Calculated properties

hexagonal C₂Mo (P6/mmm), on the lattice of MoB2 | PBEsol+DMFT | largest lasting moment of a d shell in the paramagnet 0.171 μB | largest instantaneous moment of a d shell 1.755 μB | mass enhancement of the quasiparticles 1.131
rhombohedral Ag₃CuF₈ (R-3m) | PBEsol+DMFT | largest lasting moment of a d shell in the paramagnet 0.788 μB | largest instantaneous moment of a d shell 0.977 μB
monoclinic C₂Cr₃HfN₂ (C2/m) | PBEsol+DMFT | largest lasting moment of a d shell in the paramagnet 0.493 μB | largest instantaneous moment of a d shell 1.956 μB | mass enhancement of the quasiparticles 1.545
hexagonal AgNiS₂ (P6₃/mmc) | PBEsol+DMFT | largest lasting moment of a d shell in the paramagnet 0.258 μB | largest instantaneous moment of a d shell 1.138 μB | mass enhancement of the quasiparticles 1.332
tetragonal Ga₂Rh (P4/mmm) | PBEsol+DMFT | largest lasting moment of a d shell in the paramagnet 0.056 μB | largest instantaneous moment of a d shell 1.163 μB | mass enhancement of the quasiparticles 1.047
tetragonal AsBaRu (P4/nmm) | PBEsol+DMFT | largest lasting moment of a d shell in the paramagnet 0.105 μB | largest instantaneous moment of a d shell 1.474 μB | mass enhancement of the quasiparticles 1.077
tetragonal Cu₈V (I4/mmm), on the lattice of VRh8 | PBEsol+DMFT | largest lasting moment of a d shell in the paramagnet 3.125 μB | largest instantaneous moment of a d shell 3.353 μB
cubic Mn₄N (Pm-3m), +1.5% biaxial strain in the (110) plane | PBEsol+DMFT | largest lasting moment of a d shell in the paramagnet 3.176 μB | largest instantaneous moment of a d shell 3.462 μB
monoclinic LuMnOTe₂ (C2/m) | PBEsol+DMFT | largest lasting moment of a d shell in the paramagnet 4.267 μB | largest instantaneous moment of a d shell 4.335 μB
rhombohedral S₃V₂ (R-3c) | PBEsol+DMFT | largest lasting moment of a d shell in the paramagnet 0.909 μB | largest instantaneous moment of a d shell 2.027 μB | mass enhancement of the quasiparticles 2.275
MnGa4 (Im-3m), -1% biaxial strain in the (110) plane | PBEsol+DMFT (remark: not the ground state) | largest lasting moment of a d shell in the paramagnet 0.595 μB | largest instantaneous moment of a d shell 1.957 μB | mass enhancement of the quasiparticles 1.614
SrPd4O8 (R-3m) | PBEsol+DMFT | largest lasting moment of a d shell in the paramagnet 1.516 μB | largest instantaneous moment of a d shell 1.639 μB